Calculated properties

[r2SCAN] (1 0 1)-oriented Ru2Co2CuAl5 surface (P4/mmm, #123), 11.6-Å-thick slab: work function = 3.95 eV
[rSCAN] (0 0 1)-oriented rock salt gallium phosphide surface (Fm-3m, #225), 12.7-Å-thick slab: work function = 4.95 eV; vs experiment: GaP (F-43m): work function = 4.8 eV